TaVO₅ in Pnma, orthorhombic, oxygen-site arsenic (site 1 of 4), sublattice concentration 1/20; DFT-r2SCAN (remark: doubtful); total spin magnetic moment of the cell: 0.500 μ_B; maximum spin magnetic moment on a single atom: 0.234 μ_B
FrAgS in Cmcm, orthorhombic, (010) slab, slab thickness = 13.7 Å; mTASK; ionization potential (IP): 3.3 eV
YBiV₂O₈ in I4̄m2, tetragonal, (100) slab, slab thickness = 10.8 Å; LDA+U; ionization potential (IP): 7.5 eV
Ru₂Co₂CuAl₅ in P4/mmm, tetragonal, neutral antisite ruthenium on the aluminum sublattice (next to 6 Al, 4 Cu and 4 Ru), 40 atoms per supercell, pure elements as reference; DFT-HSE06 (remark: doubtful: it includes the strain energy of another functional's geometry); defect formation enthalpy ΔHf: 2.3 eV
Ti₂NbRh₃ in P4/mmm, tetragonal, (110) slab, slab thickness = 6.2 Å; DFT-PBEsol; work function φ: 4.3 eV
wurtzite-derived MgGeN₂, germanium-site cadmium, sublattice concentration 1/8; DFT (LDA) (remark: doubtful: it includes the strain energy of another functional's geometry); energy of substitution: 5.3 eV
BiSb₅S₂Te₇ in P1, triclinic, antimony-site germanium (site 2 of 5), sublattice concentration 1/10; optB88-vdW (remark: doubtful: it includes the strain energy of another functional's geometry); energy of substitution: 0.2 eV
W₂Ir₃Co₃ in P6̄m2, hexagonal; DFT-r2SCAN (remark: doubtful: it includes the strain energy of another functional's geometry); formation energy from the elements: -0.2 eV/atom